Simulation summary

MS1 run on GaAlAsSb (space group Cm), (010) surface, 5.3 Å film (remark: doubtful: it includes the strain energy of another functional's geometry) finished: surface energy = 0.20 J/m2
SevenNet-0 (machine-learned potential) run on La₂NiS(001) surface (space group Cmcm), 8.2 Å thick film finished: surface energy = 0.86 J/m2
r²SCAN run on 1T-Li₂NiO₂(0001) surface, 4.9 Å thick film finished: surface energy = 0.51 J/m2
MACE-MPA-0 (machine-learned potential) run on sodium peroxide(110) surface (space group Cmce), 4.3 Å thick film finished: surface energy = 0.46 J/m2
BEEF-vdW run on Ta2WMo (space group P4/mmm), (110) surface, 9.1 Å film (remark: doubtful: it includes the strain energy of another functional's geometry) finished: surface energy = 2.90 J/m2
r2SCAN-L run on MgNi₆Ga₈(101̄1) surface (space group R3̄), 11.2 Å thick film (remark: doubtful: it includes the strain energy of another functional's geometry) finished: surface energy = 1.55 J/m2
LDA run on L12 TiPd3 (space group Pm-3m), (311) surface, 4.7 Å film (remark: doubtful: it includes the strain energy of another functional's geometry) finished: surface energy = 2.36 J/m2
PBEsol run on Ta₄Nb₅(101̄0) surface (space group P3̄m1), 8.0 Å thick film finished: surface energy = 2.72 J/m2